Formula  Case  Method  Remark  Quadrupole coupling C_Q of ²H [MHz]  Field-gradient asymmetry η
amorphous indium gallium zinc oxide with an atomic ratio of In:Ga:Zn = 1:4:1  H atom (neighbours Ga at 1.57 Å (which has 3 O), Zn at 2.23 Å (2 O); nearest O at 2.60 and 2.63 Å) at an O vacancy holding one H (charge -1; as H on metal; the missing O was bonded to 2 Ga and 1 Zn; nearest metals Zn at 1.6 Å, Ga at 1.7 Å, Ga at 1.9 Å, Ga at 3.2 Å and Ga at 3.2 Å)  r2SCAN  such values missed their lab check, which had only other elements; a learned potential made the glass; metals trap two of the electrons, and in HSE06 such forms are almost never as stable as charge +1  0.071  0.08
amorphous Ga-Zn-O with Ga:Zn = 5:1  H atom (neighbours Ga at 1.54 Å (which has 3 O); nearest O at 2.61 and 2.86 Å) at an O vacancy holding one H (charge -1; as H on metal; the missing O was bonded to 3 Ga; nearest metals Ga at 1.8 Å, Ga at 1.8 Å, Ga at 1.9 Å, Zn at 3.6 Å and Ga at 3.6 Å)  HSE06 on r2SCAN geometries  such values missed their lab check, which had only other elements; a learned potential made the glass; metals trap two of the electrons  0.080  0.07
amorphous Ga-Zn-O with Ga:Zn = 2:1  H atom (neighbours Ga at 1.56 Å (which has 3 O); nearest O at 2.58 and 2.75 Å) at interstitial H (charge -1; as H on metal; nearest metals Ga at 1.6 Å, Ga at 2.7 Å, Zn at 3.0 Å, Zn at 3.0 Å and Ga at 3.1 Å)  r2SCAN  such values missed their lab check, which had only other elements; a learned potential made the glass; usually not the lowest form at this charge  0.078  0.05
amorphous indium gallium zinc oxide with an atomic ratio of In:Ga:Zn = 3:2:1  H atom (of a hydroxyl; nearest O at 0.998 and 1.69 Å; its O has Ga at 1.92 Å (which has 4 O), In at 2.17 Å (6 O), In at 2.46 Å (6 O)) at interstitial H (charge +1; as a hydroxyl; nearest metals Ga at 2.5 Å, In at 2.6 Å, Ga at 2.6 Å, In at 2.7 Å and In at 2.8 Å)  r2SCAN  such values missed their lab check, which had only other elements; a learned potential made the glass  0.195  0.04
amorphous In-Ga-Zn oxide (In:Ga:Zn = 2:1:3)  H atom (neighbours In at 1.97 Å (which has 4 O), In at 2.03 Å (5 O); nearest O at 2.64 and 2.78 Å) at an O vacancy holding one H (charge +1; as H on metal; the missing O was bonded to 2 In and 1 Ga; nearest metals In at 2.1 Å, In at 2.3 Å, Ga at 2.7 Å, Zn at 3.0 Å and Ga at 3.2 Å)  r2SCAN  such values missed their lab check, which had only other elements; a learned potential made the glass; includes a lasting rearrangement of the glass  0.038  0.32
amorphous In-Ga oxide (In:Ga = 1:5)  H atom (of a hydroxyl; nearest O at 0.971 and 2.04 Å; its O has Ga at 1.87 Å (which has 5 O), Ga at 2.14 Å (5 O)) at interstitial H (charge -1; as a hydroxyl; nearest metals Ga at 2.3 Å, Ga at 2.8 Å, Ga at 2.8 Å, Ga at 2.8 Å and Ga at 3.2 Å)  r2SCAN  such values missed their lab check, which had only other elements; a learned potential made the glass; the structure isn't a minimum in HSE06; metals trap two of the electrons, and in HSE06 such forms are almost never as stable as charge +1  0.283  0.07
amorphous Ga-Zn-O with Ga:Zn = 1:2  H atom (neighbours Zn at 1.55 Å (which has 3 O); nearest O at 2.56 and 2.77 Å) at interstitial H (charge -1; as H on metal; nearest metals Zn at 1.6 Å, Ga at 2.9 Å, Zn at 3.0 Å, Zn at 3.2 Å and Ga at 3.4 Å)  HSE06 on r2SCAN geometries  such values missed their lab check, which had only other elements; a learned potential made the glass; usually not the lowest form at this charge  0.072  0.01
amorphous Ga-Zn-O with Ga:Zn = 1:1  H atom (of a hydroxyl; nearest O at 0.967 and 2.62 Å; its O has Ga at 2.05 Å (which has 3 O), Zn at 2.08 Å (4 O), Ga at 2.15 Å (5 O)) at interstitial H (charge -1; as a hydroxyl; nearest metals Ga at 2.5 Å, Ga at 2.6 Å, Zn at 2.6 Å, Zn at 2.9 Å and Zn at 3.4 Å)  HSE06 on r2SCAN geometries  such values missed their lab check, which had only other elements; a learned potential made the glass; metals trap two of the electrons; includes a lasting rearrangement of the glass  0.299  0.03
amorphous In-Zn-O with In:Zn = 1:1  H atom (of a hydroxyl; nearest O at 0.974 and 2.02 Å; its O has Zn at 2.04 Å (which has 4 O), Zn at 2.11 Å (5 O), Zn at 2.14 Å (4 O)) at interstitial H (charge -1; as a hydroxyl; nearest metals Zn at 2.4 Å, Zn at 2.5 Å, Zn at 2.6 Å, Zn at 2.8 Å and In at 3.3 Å)  r2SCAN  such values missed their lab check, which had only other elements; a learned potential made the glass; it may ionize in a larger cell; metals trap two of the electrons, and in HSE06 such forms are almost never as stable as charge +1  0.271  0.04
amorphous indium gallium zinc oxide with an atomic ratio of In:Ga:Zn = 1:3:6  H atom (neighbours Zn at 1.69 Å (which has 4 O), Ga at 1.74 Å (4 O); nearest O at 2.45 and 2.46 Å) at interstitial H (charge -1; as H on metal; nearest metals Zn at 1.7 Å, Ga at 1.7 Å, Zn at 2.5 Å, Zn at 2.9 Å and Zn at 3.1 Å)  HSE06 on r2SCAN geometries  such values missed their lab check, which had only other elements; a learned potential made the glass; usually not the lowest form at this charge; the sign means little, as η is near 1  -0.044  0.94
amorphous indium gallium zinc oxide with an atomic ratio of In:Ga:Zn = 5:1:6  H atom (of a hydroxyl; nearest O at 0.986 and 2.78 Å; its O has Zn at 2.03 Å (which has 4 O), In at 2.28 Å (5 O), In at 2.28 Å (5 O)) at an O vacancy holding two H (charge 0; as one H on metal and a hydroxyl; the missing O was bonded to 2 In and 1 Ga; nearest metals Ga at 1.9 Å, In at 2.3 Å, In at 2.5 Å, Zn at 3.2 Å and Zn at 3.8 Å)  HSE06 on r2SCAN geometries  such values missed their lab check, which had only other elements; a learned potential made the glass; it may ionize in a larger cell  0.244  0.02
amorphous-phase In$_2$O$_3$  H atom (of a hydroxyl; nearest O at 0.968 and 2.20 Å; its O has In at 2.08 Å (which has 4 O), In at 2.31 Å (5 O)) at interstitial H (charge -1; as a hydroxyl; nearest metals In at 2.7 Å, In at 2.8 Å, In at 2.9 Å, In at 3.2 Å and In at 3.7 Å)  LAK on r2SCAN geometries  such values missed their lab check, which had only other elements; a learned potential made the glass; metals trap two of the electrons, and in HSE06 such forms are almost never as stable as charge +1  0.292  0.02
amorphous In-Ga-O with In:Ga = 1:1  H atom (neighbours In at 1.74 Å (which has 4 O); nearest O at 2.60 and 2.67 Å) at an O vacancy with one H 2.1 Å away (charge -1; as H on metal; the missing O was bonded to 2 In and 1 Ga; the metals nearest to the vacant site are Ga at 1.6 Å, In at 2.0 Å, In at 2.2 Å, In at 3.7 Å and Ga at 3.7 Å)  r2SCAN  such values missed their lab check, which had only other elements; a learned potential made the glass; it may ionize in a larger cell; metals trap two of the electrons, and in HSE06 such forms are almost never as stable as charge +1  0.058  0.17
amorphous In-Zn-O with In:Zn = 5:1  H atom (of a hydroxyl; nearest O at 1.003 and 1.68 Å; its O has In at 2.12 Å (which has 6 O), In at 2.24 Å (4 O), In at 2.50 Å (6 O)) at interstitial H (charge -1; as a hydroxyl; nearest metals Zn at 2.4 Å, In at 2.6 Å, In at 2.9 Å, In at 3.0 Å and In at 3.0 Å)  LAK on r2SCAN geometries  such values missed their lab check, which had only other elements; a learned potential made the glass; the structure isn't a minimum in HSE06; it may ionize in a larger cell; metals trap two of the electrons, and in HSE06 such forms are almost never as stable as charge +1; includes a lasting rearrangement of the glass  0.184  0.05
amorphous In-Ga-O with In:Ga = 2:1  H atom (of a hydroxyl; nearest O at 0.970 and 2.38 Å; its O has Ga at 2.00 Å (which has 5 O), In at 2.30 Å (6 O), In at 2.50 Å (5 O)) at interstitial H (charge -1; as a hydroxyl; nearest metals Ga at 2.4 Å, In at 2.7 Å, In at 2.8 Å, Ga at 2.8 Å and In at 3.0 Å)  LAK on r2SCAN geometries  such values missed their lab check, which had only other elements; a learned potential made the glass; it may ionize in a larger cell; metals trap two of the electrons, and in HSE06 such forms are almost never as stable as charge +1  0.293  0.04
amorphous In-Ga oxide (In:Ga = 3:1)  H atom (of a hydroxyl; nearest O at 0.977 and 1.99 Å; its O has Ga at 1.85 Å (which has 4 O), In at 2.27 Å (6 O), In at 2.40 Å (6 O)) at interstitial H (charge -1; as a hydroxyl; nearest metals Ga at 2.3 Å, In at 2.6 Å, In at 2.8 Å, Ga at 3.0 Å and In at 3.3 Å)  r2SCAN  such values missed their lab check, which had only other elements; a learned potential made the glass; the structure isn't a minimum in HSE06; it may ionize in a larger cell; metals trap two of the electrons, and in HSE06 such forms are almost never as stable as charge +1; includes a lasting rearrangement of the glass  0.260  0.07